Computed values

A C atom (in a molecule with no bond to the surface; bonded to 2 H and 2 C; one of 2 alike) of intact adsorbed trimethyl(pyrrolidino)silane on α-cristobalite SiO2(101) with 4.9 single silanols per nm² (coverage 0.61 per nm²) was studied in HSE06 ΔSCF on r2SCAN+rVV10 geometries (remark: its lab check passed, but had no case like this), where its C 1s core-electron binding energy (CEBE) from the adsorbate-free substrate's vacuum level on a scale anchored to one measured line equals 290.40 eV.